crystal & symmetry & system & theory & remark & formation energy [eV] \\
\hline
Sn₃Ge₂Si₃ & No. 156 & neutral Ge monovacancy (V_Ge) (next to 4 Si), 32-atom simulation cell, with respect to the elemental phases & PBEsol & doubtful: the cell's symmetry or starting geometry may have kept it from a lower structure & 1.4 \\
CaCu₆Sb₄ & No. 143 & neutral Sb monovacancy (V_Sb) (9-fold site), 33-atom simulation cell, with respect to the elemental phases & HSE06 & doubtful: it includes the strain energy of another functional's geometry & 1.1 \\
LiRuO₃ & No. 12 & neutral O monovacancy (V_O) (site 2 of 2), 30-atom simulation cell, with respect to the elemental phases & r²SCAN & - & 2.5 \\
La₅Ag₂In & No. 140 & neutral In monovacancy (V_In), 32-atom simulation cell, with respect to the elemental phases & LDA & doubtful: it includes the strain energy of another functional's geometry & 2.6 \\
Ge₅Si₂ & No. 160 & neutral Ge monovacancy (V_Ge) (site 1 of 10), 42-atom host supercell, Si-rich regime & PET-OMat-S (machine-learned potential) & - & 2.3 \\
ZrPtSi & No. 186 & neutral Pt monovacancy (V_Pt), 36-atom simulation cell, with respect to the elemental phases & TM & doubtful: it includes the strain energy of another functional's geometry & 2.7 \\
Sr₄AuN₂I & No. 166 & neutral Au antisite on the I site (Au_I), 32-atom simulation cell, with respect to the elemental phases & r²SCAN & - & 2.5 \\
Sr₂CdTeO₆ & No. 12 & neutral O monovacancy (V_O) (4-fold site), 30-atom simulation cell, with respect to the elemental phases & r2SCAN+rVV10 & - & 3.4 \\
RhCo₅Pt₂ & No. 139 & neutral Co monovacancy (V_Co) (next to 6 Co, 4 Pt and 2 Rh), 32-atom simulation cell, with respect to the elemental phases & PBEsol & - & 1.7 \\
Ga₂AlP₂As & No. 156 & neutral P antisite on the As site (P_As) (next to 1 Al and 3 Ga), 36-atom simulation cell, with respect to the elemental phases & LDA & doubtful: it includes the strain energy of another functional's geometry & -0.2 \\
K₂RuF₂Cl₄ & No. 12 & neutral Ru interstitial (Ruᵢ), 36-atom simulation cell, with respect to the elemental phases & r²SCAN & - & 2.3 \\
Rh2CuAl & P4/mmm & neutral Al-on-Rh antisite, 32-atom cell, from the pure elements & HSE06 & doubtful: it includes the strain energy of another functional's geometry & -0.6 \\
NiSiP₂ & No. 115 & neutral P antisite on the Ni site (P_Ni), 32-atom simulation cell, with respect to the elemental phases & r2SCAN+rVV10 & - & 1.0 \\
Nb₂MoRu & No. 123 & neutral Nb antisite on the Ru site (Nb_Ru), 32-atom simulation cell, with respect to the elemental phases & PET-OMAD-S (machine-learned potential) & - & 0.5 \\
Fe2Co & I4/mmm & neutral Co vacancy, 27-atom cell, Co-rich & SevenNet-0 (machine-learned potential) & doubtful: it relaxed to a cell whose proportions differ from the given one's by over 8% & 1.8 \\
SnGe12Si3 & P3m1 & neutral Si vacancy (site 3 of 3), 64-atom cell, from the pure elements & LDA & doubtful & 2.1 \\
SbSI & No. 12 & neutral Sb antisite on the I site (Sb_I), 36-atom simulation cell, with respect to the elemental phases & rVV10 & - & 2.5 \\
YRhPt & No. 74 & neutral Rh monovacancy (V_Rh), 36-atom simulation cell, with respect to the elemental phases & r²SCAN & - & 2.1 \\
PdZn₇ & No. 225 & neutral Pd antisite on the Zn site (Pd_Zn) (next to 2 Pd and 10 Zn), 32-atom host supercell, Pd-rich regime & HSE06 & doubtful: it includes the strain energy of another functional's geometry & -2.0 \\
Pd₁₄ZnAs & No. 38 & neutral Pd monovacancy (V_Pd) (site 6 of 7), 32-atom simulation cell, with respect to the elemental phases & OFR2 & doubtful: it includes the strain energy of another functional's geometry & 1.0 \\
In₂Ga₅PAs₆ & No. 160 & neutral In monovacancy (V_In) (site 2 of 2), 42-atom simulation cell, with respect to the elemental phases & SevenNet-0 (machine-learned potential) & - & 1.5 \\
Bi4Sb2SeTe8 & P3m1 & neutral Te vacancy (site 2 of 8), 45-atom cell, from the pure elements & rVV10 & - & 1.7 \\
Hf₅NbRu₆ & No. 71 & neutral Ru monovacancy (V_Ru) (next to 6 Hf and 2 Nb), 24-atom simulation cell, with respect to the elemental phases & HSE06 & doubtful: it includes the strain energy of another functional's geometry & 2.2 \\
VAu & No. 129 & neutral Au monovacancy (v_Au), 32-atom host supercell, V-rich regime & PBEsol & - & 1.5 \\
ZrNbTe₄ & No. 12 & neutral Te antisite on the Nb site (Te_Nb), 36-atom simulation cell, with respect to the elemental phases & SG4 & doubtful: it includes the strain energy of another functional's geometry & 1.6 \\
La₂PtSi₂ & No. 12 & neutral Si monovacancy (V_Si) (9-fold site), 30-atom simulation cell, with respect to the elemental phases & BEEF-vdW & doubtful: it includes the strain energy of another functional's geometry & 2.1 \\
Na₂CdSnBr₆ & No. 146 & neutral Br monovacancy (V_Br) (site 2 of 2), 30-atom simulation cell, with respect to the elemental phases & SCAN+rVV10 & doubtful: it includes the strain energy of another functional's geometry & 3.2 \\
NaTaOCl₄ & - & neutral Ta monovacancy (V_Ta) in a sheet, 28-atom simulation cell, with respect to the elemental phases & LDA & doubtful: it includes the strain energy of another functional's geometry & 13.0 \\
Ga4AsSb3 & P-4m2 & neutral As vacancy, 32-atom cell, from the pure elements & N12 & doubtful: it includes the strain energy of another functional's geometry & 3.1 \\
In₂Al₂N₃P & No. 6 & neutral In antisite on the P site (In_P), 32-atom simulation cell, with respect to the elemental phases & OFR2 & doubtful: it includes the strain energy of another functional's geometry & 1.3 \\
Ag₃Zn₃Al₂ & No. 12 & neutral Al antisite on the Ag site (Al_Ag) (14-fold site), 32-atom simulation cell, with respect to the elemental phases & r²SCAN & - & 0.4 \\
Ca₂MnO₄ & No. 64 & neutral Mn monovacancy (V_Mn), 28-atom simulation cell, with respect to the elemental phases & LDA & not the ground state; doubtful: it includes the strain energy of another functional's geometry & 8.7 \\